Relaxed structures from a DFT study of CHNH2 adsorbed on Al/Cu-terminated θ-CuAl2(101)

They can include metastable forms and reference structures, such as a clean host or a free molecule. Learned potentials proposed many of the starting structures, and made any amorphous part.

A slab (Al48CCu24H3N), relaxed in rev-vdW-DF2 with the first 30 atoms held:
77
Lattice="12.0884 0 0 -3.0221 11.6434 0 0 0 22.5" pbc="T T F"
Al 3.979 2.763 6
Al 10.023 2.763 6
Al 0.957 6.644 6
Al 7.001 6.644 6
Al -2.065 10.525 6
Al 3.979 10.525 6
Cu 0 1.254 6.348
Cu 6.044 1.254 6.348
Cu 3.022 5.135 6.348
Cu 9.066 5.135 6.348
Cu 0 9.016 6.348
Cu 6.044 9.016 6.348
Al 0.957 3.626 6.696
Al 7.001 3.626 6.696
Al 3.979 7.507 6.696
Al 10.023 7.507 6.696
Al 0.957 11.388 6.696
Al 7.001 11.388 6.696
Al 2.065 1.235 7.896
Al 8.11 1.235 7.896
Al -0.957 5.116 7.896
Al 5.088 5.116 7.896
Al 2.065 8.997 7.896
Al 8.11 8.997 7.896
Cu 3.022 3.607 8.244
Cu 9.066 3.607 8.244
Cu 0 7.488 8.244
Cu 6.044 7.488 8.244
Cu 3.022 11.369 8.244
Cu 9.066 11.369 8.244
Al 5.065 2.076 8.585
Al 11.127 2.092 8.591
Al 2.044 5.963 8.591
Al 8.101 5.965 8.578
Al -0.987 9.835 8.592
Al 5.087 9.847 8.63
Al 7.004 3.566 9.745
Al 0.956 11.324 9.742
Al 0.974 3.569 9.761
Al 3.981 7.443 9.759
Al 10.011 7.454 9.814
Al 7.039 11.344 9.761
Cu 3.003 2.047 10.133
Cu 9.052 2.04 10.125
Cu -0.016 5.932 10.144
Cu 6.016 5.92 10.131
Cu 2.992 9.799 10.148
Cu 9.082 9.798 10.197
Al 7.006 0.504 10.49
Al 10.074 4.336 10.473
Al 3.966 4.385 10.501
Al 7.01 8.257 10.496
Al 0.982 0.439 10.551
Al 0.848 8.3 10.599
Al 5.065 2.023 11.627
Al 8.06 5.786 11.58
Al 2.012 5.894 11.633
Al 11.073 1.974 11.671
Al 5.049 9.787 11.688
Al -1.046 9.832 11.898
Cu 3.11 0.482 12.019
Cu 9.041 0.462 12.018
Cu 0.036 4.279 12.028
Cu 6.042 4.312 12.024
Cu 3.038 8.198 12.029
Cu 8.967 8.05 12.107
Al 1.663 2.493 12.349
Al 7.723 2.562 12.335
Al -1.384 6.318 12.344
Al 4.67 6.396 12.344
Al 1.711 10.333 12.327
Al 7.77 10.463 12.331
C 8.86 9.432 13.596
N -1.805 9.866 13.78
H -1.697 10.783 14.239
H -1.289 9.185 14.354
H 8.411 9.096 14.543

A slab (Al48CCu24H3N), relaxed in rev-vdW-DF2 with the first 30 atoms held:
77
Lattice="12.0884 0 0 -3.0221 11.6434 0 0 0 22.5" pbc="T T F"
Al 3.979 2.763 6
Al 10.023 2.763 6
Al 0.957 6.644 6
Al 7.001 6.644 6
Al -2.065 10.525 6
Al 3.979 10.525 6
Cu 0 1.254 6.348
Cu 6.044 1.254 6.348
Cu 3.022 5.135 6.348
Cu 9.066 5.135 6.348
Cu 0 9.016 6.348
Cu 6.044 9.016 6.348
Al 0.957 3.626 6.696
Al 7.001 3.626 6.696
Al 3.979 7.507 6.696
Al 10.023 7.507 6.696
Al 0.957 11.388 6.696
Al 7.001 11.388 6.696
Al 2.065 1.235 7.896
Al 8.11 1.235 7.896
Al -0.957 5.116 7.896
Al 5.088 5.116 7.896
Al 2.065 8.997 7.896
Al 8.11 8.997 7.896
Cu 3.022 3.607 8.244
Cu 9.066 3.607 8.244
Cu 0 7.488 8.244
Cu 6.044 7.488 8.244
Cu 3.022 11.369 8.244
Cu 9.066 11.369 8.244
Al 5.056 2.076 8.581
Al 11.118 2.084 8.591
Al 2.045 5.957 8.581
Al 8.085 5.968 8.583
Al 5.051 9.841 8.591
Al -0.972 9.852 8.584
Al 0.977 3.574 9.746
Al 6.998 3.57 9.724
Al 3.987 7.437 9.728
Al 6.992 11.325 9.749
Al 10.024 7.453 9.75
Al 0.961 11.358 9.779
Cu 9.048 2.03 10.117
Cu -0.02 5.923 10.144
Cu 6.023 5.914 10.133
Cu 9.006 9.791 10.127
Cu 3.044 2.029 10.218
Cu 2.995 9.818 10.155
Al 0.924 0.494 10.48
Al 6.926 0.55 10.547
Al 4.003 4.329 10.544
Al 10.017 4.382 10.494
Al 0.984 8.219 10.518
Al 6.973 8.253 10.506
Al 2.024 5.833 11.642
Al 8.056 5.881 11.647
Al -1.059 9.68 11.58
Al 11.06 2.014 11.657
Al 5.023 9.763 11.652
Al 5.073 2.033 11.835
Cu 9.059 0.433 12.022
Cu -0.019 4.322 12.031
Cu 6.092 4.321 12.024
Cu 3.068 8.127 11.987
Cu 9.036 8.175 12.028
Cu 2.823 0.35 12.067
Al 1.633 2.563 12.315
Al 7.863 2.666 12.272
Al -1.371 6.42 12.339
Al 4.701 6.373 12.343
Al 1.752 10.231 12.281
Al 7.677 10.275 12.338
C 1.12 11.613 13.53
N 4.915 1.24 13.706
H 5.847 1.105 14.128
H 4.404 1.89 14.32
H 0.673 11.268 14.472

A slab (Al48CCu24H3N), relaxed in rev-vdW-DF2 with the first 30 atoms held:
77
Lattice="12.0884 0 0 -3.0221 11.6434 0 0 0 22.5" pbc="T T F"
Al 3.979 2.763 6
Al 10.023 2.763 6
Al 0.957 6.644 6
Al 7.001 6.644 6
Al -2.065 10.525 6
Al 3.979 10.525 6
Cu 0 1.254 6.348
Cu 6.044 1.254 6.348
Cu 3.022 5.135 6.348
Cu 9.066 5.135 6.348
Cu 0 9.016 6.348
Cu 6.044 9.016 6.348
Al 0.957 3.626 6.696
Al 7.001 3.626 6.696
Al 3.979 7.507 6.696
Al 10.023 7.507 6.696
Al 0.957 11.388 6.696
Al 7.001 11.388 6.696
Al 2.065 1.235 7.896
Al 8.11 1.235 7.896
Al -0.957 5.116 7.896
Al 5.088 5.116 7.896
Al 2.065 8.997 7.896
Al 8.11 8.997 7.896
Cu 3.022 3.607 8.244
Cu 9.066 3.607 8.244
Cu 0 7.488 8.244
Cu 6.044 7.488 8.244
Cu 3.022 11.369 8.244
Cu 9.066 11.369 8.244
Al 5.071 2.085 8.566
Al 11.12 2.076 8.585
Al 2.045 5.96 8.576
Al 8.085 5.969 8.576
Al -0.977 9.85 8.574
Al 5.072 9.847 8.597
Al 0.959 3.578 9.721
Al 7.01 3.568 9.749
Al 3.992 7.428 9.725
Al 10.022 7.449 9.739
Al 0.957 11.345 9.76
Al 7.028 11.319 9.762
Cu 3.008 2.044 10.14
Cu 9.065 2.037 10.142
Cu -0.018 5.927 10.139
Cu 6.025 5.912 10.129
Cu 3 9.793 10.144
Cu 9.067 9.798 10.18
Al 1.028 0.438 10.531
Al 7.021 0.483 10.511
Al 3.977 4.386 10.489
Al 10.036 4.369 10.496
Al 6.972 8.247 10.493
Al 0.879 8.27 10.561
Al 11.123 1.983 11.625
Al 5.096 2.061 11.559
Al 8.038 5.833 11.646
Al 2.012 5.856 11.642
Al 5.023 9.758 11.666
Al -1.094 9.654 11.82
Cu 9.097 0.426 12.025
Cu -0.004 4.313 12.022
Cu 6.069 4.309 12.028
Cu 3.08 8.111 11.974
Cu 8.983 8.112 12.012
Cu 3.102 0.565 12.065
Al 7.745 2.546 12.33
Al 1.698 2.607 12.3
Al -1.384 6.399 12.323
Al 1.795 10.213 12.258
Al 7.664 10.234 12.344
Al 4.706 6.366 12.353
C 0.5 10.952 13.55
N -0.702 10.077 13.761
H -1.473 10.588 14.213
H -0.512 9.246 14.34
H 0.855 11.416 14.479

A slab (Al48CCu24H3N), relaxed in rev-vdW-DF2 with the first 30 atoms held:
77
Lattice="12.0884 0 0 -3.0221 11.6434 0 0 0 22.5" pbc="T T F"
Al 3.979 2.763 6
Al 10.023 2.763 6
Al 0.957 6.644 6
Al 7.001 6.644 6
Al -2.065 10.525 6
Al 3.979 10.525 6
Cu 0 1.254 6.348
Cu 6.044 1.254 6.348
Cu 3.022 5.135 6.348
Cu 9.066 5.135 6.348
Cu 0 9.016 6.348
Cu 6.044 9.016 6.348
Al 0.957 3.626 6.696
Al 7.001 3.626 6.696
Al 3.979 7.507 6.696
Al 10.023 7.507 6.696
Al 0.957 11.388 6.696
Al 7.001 11.388 6.696
Al 2.065 1.235 7.896
Al 8.11 1.235 7.896
Al -0.957 5.116 7.896
Al 5.088 5.116 7.896
Al 2.065 8.997 7.896
Al 8.11 8.997 7.896
Cu 3.022 3.607 8.244
Cu 9.066 3.607 8.244
Cu 0 7.488 8.244
Cu 6.044 7.488 8.244
Cu 3.022 11.369 8.244
Cu 9.066 11.369 8.244
Al 5.081 2.083 8.59
Al 11.121 2.088 8.586
Al 2.035 5.962 8.581
Al 8.087 5.97 8.57
Al -0.957 9.845 8.598
Al 5.059 9.829 8.607
Al 7.005 3.599 9.72
Al 3.966 7.442 9.733
Al 10.044 7.424 9.722
Al 6.962 11.356 9.717
Al 0.97 3.57 9.755
Al 0.986 11.334 9.762
Cu 3.03 2.057 10.138
Cu 9.053 2.054 10.146
Cu -0.022 5.91 10.148
Cu 6.025 5.938 10.131
Cu 9.054 9.801 10.131
Cu 3.048 9.823 10.208
Al 1.021 0.53 10.46
Al 6.998 0.525 10.48
Al 3.977 4.405 10.5
Al 10.02 4.377 10.507
Al 0.926 8.257 10.514
Al 6.963 8.319 10.533
Al 8.059 5.886 11.634
Al 5.05 2.027 11.667
Al 11.111 1.993 11.671
Al 1.992 5.852 11.676
Al -1.001 9.8 11.677
Cu 9.131 8.165 11.948
Al 4.999 9.586 11.861
Cu 3.063 0.458 12.037
Cu 9.059 0.547 12.043
Cu 0.008 4.283 12.035
Cu 6.034 4.351 12.022
Cu 2.941 8.143 12.032
Al 8.113 10.766 12.193
Al 1.736 2.583 12.345
Al 7.721 2.635 12.29
Al -1.359 6.372 12.347
Al 4.708 6.478 12.316
Al 1.674 10.315 12.342
C 5.785 10.686 13.325
N 7.141 10.238 13.85
H 7.169 9.247 14.137
H 5.122 10.973 14.154
H 7.425 10.802 14.663

A slab (Al48CCu24H3N), relaxed in rev-vdW-DF2 with the first 30 atoms held:
77
Lattice="12.0884 0 0 -3.0221 11.6434 0 0 0 22.5" pbc="T T F"
Al 3.979 2.763 6
Al 10.023 2.763 6
Al 0.957 6.644 6
Al 7.001 6.644 6
Al -2.065 10.525 6
Al 3.979 10.525 6
Cu 0 1.254 6.348
Cu 6.044 1.254 6.348
Cu 3.022 5.135 6.348
Cu 9.066 5.135 6.348
Cu 0 9.016 6.348
Cu 6.044 9.016 6.348
Al 0.957 3.626 6.696
Al 7.001 3.626 6.696
Al 3.979 7.507 6.696
Al 10.023 7.507 6.696
Al 0.957 11.388 6.696
Al 7.001 11.388 6.696
Al 2.065 1.235 7.896
Al 8.11 1.235 7.896
Al -0.957 5.116 7.896
Al 5.088 5.116 7.896
Al 2.065 8.997 7.896
Al 8.11 8.997 7.896
Cu 3.022 3.607 8.244
Cu 9.066 3.607 8.244
Cu 0 7.488 8.244
Cu 6.044 7.488 8.244
Cu 3.022 11.369 8.244
Cu 9.066 11.369 8.244
Al 5.073 2.07 8.618
Al 11.107 2.072 8.613
Al 2.046 5.961 8.586
Al 8.102 5.977 8.585
Al -0.983 9.847 8.587
Al 5.087 9.855 8.586
Al 0.968 3.573 9.746
Al 7.011 3.597 9.719
Al 3.98 7.453 9.741
Al 10.042 7.444 9.764
Al 0.961 11.318 9.756
Al 7.008 11.343 9.825
Cu 2.997 2.035 10.145
Cu -0.017 5.923 10.139
Cu 6.017 5.927 10.124
Cu 3.007 9.807 10.135
Cu 9.053 9.809 10.149
Cu 9.067 2.035 10.176
Al 7.027 0.503 10.536
Al 10.061 4.311 10.531
Al 3.979 4.38 10.496
Al 7.031 8.221 10.469
Al 0.957 8.262 10.5
Al 0.855 0.538 10.594
Al 2.033 5.896 11.639
Al 8.049 5.857 11.635
Al 5.046 9.712 11.595
Al -0.998 9.776 11.626
Al 5.08 2.027 11.694
Al 11.081 2.031 11.921
Cu 3.054 0.441 12.025
Cu 0.069 4.342 12.035
Cu 6.032 4.333 12.01
Cu 3.032 8.193 12.023
Cu 9.106 8.152 12.023
Cu 9.002 0.36 12.163
Al 1.738 2.584 12.333
Al 7.863 2.773 12.261
Al -1.367 6.354 12.348
Al 4.693 6.421 12.329
Al 7.644 10.139 12.336
Al 1.66 10.281 12.338
C 9.882 1.628 13.468
N 9.022 2.816 13.853
H 9.57 3.68 14.015
H 10.296 1.15 14.367
H 8.48 2.636 14.708
